DFT results

Within r2SCAN+rVV10, diamond(111), with one H on each top C atom, after adsorbing 2.3 HF per nm² (surface unit cell of 0.88 nm²) (remark: a rebuilt layer, which a real surface needn't reach; from a provisional projection) is found to have a mean F-C ICOHP (added F bonded to 1 C) of -8.49 eV and a mean F-C bond order ICOBI (added F bonded to 1 C) of 0.72. the aqueous cleavage of the Si-O bond of Si(OH)3-OH by OH⁻ (2 further explicit waters, etchant at 1 mol/L, associative path) was studied in PBE0-D3(BJ)/SMD//B3LYP-D4 (remark: this method missed its lab check), where its Gibbs energy barrier at 25 °C (largest rise from the reactants or any minimum reached first) equals 50.8 kJ/mol and its log10 of the Eyring rate per bond in s⁻¹ (25 °C, 1 mol/L of etchant) equals 3.9. polar o-HfO2 with 6.25% of the cations replaced by La, placed by filling adjacent cation planes normal to its b axis in turn, and 1.56% of the O sites vacant for compensation (variable-cell relaxation to zero stress, Hf30La2O63 supercell) was studied in r2SCAN+rVV10, where its mean Bader charge of La equals 2.14 e, its mean Bader charge of Hf equals 2.73 e and its mean Bader charge of O equals -1.36 e. the reaction Ti(N(CH3)2)2Cl2* → Ti(N(CH3)2)2Cl* + Cl* on Al-terminated Al3Ti(110) precovered with 8.6 C per nm² (1.4 nm² surface supercell) was studied in optB88-vdW//rev-vdW-DF2 (remark: the same calculation in rev-vdW-DF2 missed its lab check on clean surfaces' barriers; the layer has a lower arrangement that the search missed; the barrier may be too high, as the path starts above the reactants' lowest state; the surface itself rearranges; counts from the reactant's rearranged layer; may include a further rebuilding of the surface; the barrier may be too low, as DFT didn't follow the whole path), where its energy of the transition state relative to the gas-phase reactant equals -3.15 eV and its energy of the transition state less that on the clean surface, both relative to the gas equals -1.43 eV. wurtzite-structure Zn0.67Mg0.33O with 4.17% cation-site occupancy by hafnium and 4.17% charge-compensating metal-site vacancies (zero stress, one Zn28Mg16Hf2O48 SQS supercell, best unconstrained minimum-energy path found for switching 48 f.u.) was studied in LDA (remark: not checked against measurements), where its switching barrier equals 16.7 meV per formula unit. Zr-site Sr in monoclinic ZrO2 (charge -1, spin 1/2, about C1 symmetry, nucleus: Zr with 7 O at 2.05 to 2.25 Å, 3.14 Å from the atom with the most spin) was studied in PBEsol on HSE06 geometries (remark: this charge is never the stable one; the isotropic part lacks core polarization), where its axial ⁹¹Zr hyperfine coupling b (A∥ = a + 2b) equals 0.12 MHz. Within r2SCAN+rVV10, octafluorocyclobutane adsorbed on Ge(100)-(2×1), with one H on each dimer atom (molecular adsorption, coverage 0.78 nm⁻²) is found to have a net Bader charge on the adsorbate of -0.06 e and a vacuum level shift on adsorption of 0.01 eV. Within HISS, an O vacancy with added N near the interface of amorphous HfO2 on amorphous InGa3Zn2O8 (1.4 Å into the amorphous InGa3Zn2O8 from interface 1) (remark: one site in one model; a metastable level in HSE06; the same calculation in HSE06 missed its lab check) is found to have a transition level above valence band of amorphous InGa3Zn2O8 (0/-1) of 2.73 eV. The O atom (of those within 4 Å) whose 1s level changes most at an O vacancy (charge 0) in non-crystalline In-Zn oxide of metal composition In:Zn = 2:1 was studied in r2SCAN with a full core hole (remark: such values missed their lab check; a learned potential made the glass; some sites may ionize in a larger cell; some sites aren't minima in HSE06; some sites include a lasting rearrangement of the glass), where its onset of the O K-edge absorption (where the cross-section reaches 0.25 Mb, with 1 eV broadening, calibrated to ZnO's measured peak, mean over 23 sites) equals 531.11 eV, its onset of the O K-edge absorption (where the cross-section reaches 0.25 Mb, with 1 eV broadening, calibrated to ZnO's measured peak, lowest of 23 sites) equals 530.00 eV, its onset of the O K-edge absorption (where the cross-section reaches 0.25 Mb, with 1 eV broadening, calibrated to ZnO's measured peak, highest of 23 sites) equals 532.20 eV, its scatter (1σ) of the onset of the O K-edge absorption (over 23 sites) equals 0.46 eV, its onset of the O K-edge absorption (where the cross-section reaches 0.25 Mb, with 1 eV broadening, calibrated to ZnO's measured peak, mean over the 7 sites where it's bonded to 3 In) equals 530.73 eV and its onset of the O K-edge absorption (where the cross-section reaches 0.25 Mb, with 1 eV broadening, calibrated to ZnO's measured peak, mean over the 6 sites where it's bonded to 3 In and 1 Zn) equals 531.56 eV. An O atom (neighbours Ga at 1.88 Å (which has 4 O), Ga at 1.92 Å (4 O), Ga at 1.95 Å (5 O); 2.45 Å from the defect) at an O vacancy holding one H (charge -1; as H on metal; the missing O was bonded to 2 Ga and 1 Zn; nearest metals Ga at 1.3 Å, Ga at 1.7 Å, Zn at 2.1 Å, Ga at 3.0 Å and Ga at 3.5 Å) in non-crystalline In–Ga–Zn oxide with [In]:[Ga]:[Zn] = 1:4:1 was studied in LAK ΔSCF on r2SCAN geometries (remark: not checked against measurements; a learned potential made the glass; metals trap two of the electrons, and in HSE06 such forms are almost never as stable as charge +1; without the cell's charged background, about 0.2 eV higher per unit of positive charge), where its core-level O 1s binding-energy shift (relative to its element's mean in the defect-free film) equals 0.66 eV. Within r²SCAN, cleavage fracture on a (111) plane decorated with In_Cu substitutional defects in Cu in Fm-3m, No. 225 (indium sheet concentration 18.09/nm², equivalent to 1 in each primitive planar cell, neutral supercell, split at an interlayer distance of 2.06 Å) is found to have a rigid separation energy (at a rigid opening of 2.2 Å) of 0.965 J/m² and a rigid separation energy (rigidly separated, far apart) of 1.190 J/m². the reaction Ta((CH3)3CN)(N(CH3)2)2(NH)* + H* → Ta((CH3)3CN)(N(CH3)2)(NH)* + HN(CH3)2* on N-terminated ε-TaN(10-11) was studied in rev-vdW-DF2 (remark: this method missed its lab check), where its activation barrier from the separately adsorbed reactants equals 1.98 eV.